Task: estimate the r²SCAN+rVV10 result for Li2Cu2ZrSe4 [C2/m].
Answer: magnetic moment 0.00 μB per atom

Task: estimate the r²SCAN result for the (10-14) surface of hexagonal Ni<sub>3</sub>LaGe<sub>2</sub> [P6<sub>3</sub>/mmc, hexagonal] (remark: on (10−14), with the saddle 0.29 eV below the gas).
Answer: r2SCAN E<sub>act</sub> for surface dissociation of H<sub>2</sub> (gas-phase initial state) 0 eV

Task: estimate the a hydrogen-like model (on r²SCAN's band mass) result for the H<sub>i</sub> defect in orthorhombic ruthenium sesquisilicide [Pbcn, orthorhombic] (remark: a hydrogen-like estimate).
Answer: donor level below the CBM 0.00 eV and depth of the deepest CTL from the closest band edge 0.00 eV

Task: estimate the GW (G₀W₀@r²SCAN) result for hexagonal AlScCO [P6<sub>3</sub>mc, hexagonal].
Answer: theoretical band-gap energy 2.57 eV

Task: estimate the r²SCAN result for the (21-32) surface of trigonal Be<sub>2</sub>Pt<sub>3</sub> [P-3m1, trigonal].
Answer: surface energy per unit area 2.32 J/m2

Task: estimate the HSE06 result for AgNO3 [R3m].
Answer: theoretical band-gap energy 3.76 eV

Task: estimate the r²SCAN+rVV10 result for trigonal Bi<sub>4</sub>Sb<sub>2</sub>Se<sub>9</sub> [P-3m1, trigonal].
Answer: magnetic moment 0.00 μB per atom

Q: What does r²SCAN give for the (20-1) surface of W4B3 [C2/m]?
A: The surface energy per unit area is 2.87 J/m2.

Task: estimate the r²SCAN result for the Va<sub>O</sub><sup>0</sup> defect in tetragonal Ta<sub>5</sub>Ba<sub>2</sub>O<sub>9</sub> [P4/mmm, tetragonal] (oxygen chemical potential at its upper limit).
Answer: defect formation energy 6.30 eV

Task: estimate the r²SCAN result for pyrite-type nickel disulfide [Pa-3, cubic].
Answer: shear modulus G 70 GPa and modulus of elasticity 168 GPa

Q: What does r²SCANh give for rhombohedral Sn<sub>15</sub>HfMg<sub>16</sub>O<sub>48</sub> [R3, rhombohedral]?
A: The formation energy from the elements is -2.38 eV atom⁻¹.

Task: estimate the r²SCAN+rVV10 result for tetragonal GaInZnSe<sub>4</sub> [I-4, tetragonal].
Answer: magnetic moment 0.00 μB per atom

Q: What does r²SCAN give for orthorhombic InCaSrN [Cmcm, orthorhombic]?
A: The shear modulus G is 29 GPa and the modulus of elasticity is 70 GPa.

Task: estimate the the study of a defect (r²SCAN+rVV10, against HSE06's band edges, with one trapped carrier's self-interaction removed) result for Ba on Er's site in RbErZnSe3 [Cmcm].
Answer: energy of formation of the defect with the Fermi energy at the gap centre, in the growth limit that favours it 0.75 eV

Task: estimate the r²SCAN result for orthorhombic MoWZr [Imma, orthorhombic].
Answer: elongation of the equilibrium crystal habit 1.01, equilibrium morphology flatness 1, average surface energy γ<sub>avg</sub> of the Wulff particle 2.95 J/m2, energy of formation for a particle 5 nanometres in size 0.288 eV atom⁻¹ and equilibrium crystal shape (ECS) sphericity Ψ 0.98

Task: estimate the r²SCAN result for tetragonal GaZn<sub>2</sub>CuTe<sub>4</sub> [I-4, tetragonal].
Answer: formation energy from the elements -0.45 eV atom⁻¹

Task: estimate the r²SCAN result for orthorhombic HfSc<sub>2</sub>O<sub>5</sub> [Cmcm, orthorhombic].
Answer: mass per unit volume 5.40 g/cm3, energy above the convex hull of competing phases 15 meV per atom and cohesive energy 7.40 eV atom⁻¹

Q: What does the study of doping limits (r²SCAN+rVV10, against HSE06's band edges) give for tetragonal GaCd<sub>2</sub>CuTe<sub>4</sub> [I-42m, tetragonal]?
A: The n-type Fermi-level pinning position below the conduction band edge is 0.511 eV and the E<sub>pin</sub>(p-type) − E<sub>VBM</sub> is 0.19 eV.

Task: estimate the r²SCAN+rVV10 result for the (01-15) surface of InTeS2 [R-3m].
Answer: workfunction 5.10 eV

Task: estimate the r²SCAN result for cubic Bi<sub>3</sub>Sr [Pm-3m, cubic].
Answer: mass per unit volume 9.21 g/cm3, energy above the convex hull of competing phases 55 meV per atom, cohesive energy 2.63 eV atom⁻¹ and density of states at the Fermi energy 0.43 per eV per atom

Q: What does r²SCAN give for the (11-23) surface of rhombohedral Ti<sub>3</sub>La<sub>4</sub>O<sub>12</sub> [R-3, rhombohedral]?
A: The surface energy per unit area is 1.19 J/m2.

Q: What does HSE06 give for tetragonal AlZn<sub>2</sub>AgSe<sub>4</sub> [I-4, tetragonal]?
A: The theoretical lowest direct bandgap is 2.14 eV.

Task: estimate the r²SCAN result for a dilute solid solution of calcium in trigonal Zr<sub>6</sub>CN [P-31c, trigonal].
Answer: dilute heat of solution of Ca 1.87 eV, heat of solution of calcium at its solubility limit 1.87 eV and ΔV per Ca atom 4.8 Å3

Experimentally, Te4O9 (R-3) has a density of 5.9 g/cm³ (single crystal).
Q: What does r²SCAN+rVV10 give for rhombohedral Te<sub>4</sub>O<sub>9</sub> [R-3, rhombohedral]?
A: The mass per unit volume is 5.98 g/cm3, the energy above the convex hull of competing phases is -6 meV per atom and the cohesive energy is 3.84 eV atom⁻¹.

Q: What does r²SCAN+U give for a neutral Mn vacancy in Li2Mn3F8 [P-1]?
A: The M<sub>tot</sub>(with vacancy) − M<sub>tot</sub>(pristine) is -3 Bohr magnetons.

Q: What does r²SCAN give for the (010) surface of orthorhombic Cu<sub>2</sub>TlO<sub>2</sub> [Pbcm, orthorhombic]?
A: The r²SCAN adsorption energy of Cl is -0.26 eV.

Q: What does r²SCAN+rVV10 give for orthorhombic AuLaBaS<sub>3</sub> [Cmcm, orthorhombic]?
A: The mass per unit volume is 6.16 g/cm3, the energy above the convex hull of competing phases is 27 meV per atom and the cohesive energy is 5.14 eV atom⁻¹.

Q: What does r²SCAN give for the He<sub>i</sub> defect in cubic NbGe [P2<sub>1</sub>3, cubic] (remark: in a cell of 16 atoms)?
A: The single-atom helium binding energy in the host is -2.95 eV and the relaxation volume Ω<sub>rel</sub> of an interstitial helium atom is 7.1 Å3.

Task: estimate the r²SCAN result for a neutral Al vacancy in Sr3Al3N5 [P-1].
Answer: M<sub>tot</sub>(with vacancy) − M<sub>tot</sub>(pristine) 3 Bohr magnetons

Task: estimate the r²SCAN result for the (010) surface of orthorhombic Sn<sub>3</sub>Ti<sub>2</sub> [Cmce, orthorhombic].
Answer: surface energy per unit area 1.15 J/m2

Task: estimate the the study of adsorption in HSE06+D4 (starting from r²SCAN's structures) result for the (021) surface of triclinic CrMgLa<sub>2</sub>O<sub>6</sub> [P-1, triclinic].
Answer: HSE06-D4 adsorption energy of CO -1.01 eV

Task: estimate the HSE06 result for tetragonal ZnCdHg<sub>2</sub>S<sub>4</sub> [I-42m, tetragonal].
Answer: valence-band N<sub>v</sub>*K* at the HSE06 level 2.4, hole mass m<sub>h</sub> along the lowest-mass direction with the HSE06 hybrid functional 0.73 m₀, HSE06 hole effective mass along the heaviest direction 0.86 m₀, minimum vertical separation between the two highest valence bands near the VBM (HSE06) 0.00 eV, assured hole Fermi surface complexity factor (HSE06) 2.4 and assured hole density-of-states effective mass (HSE06) 1.39 m₀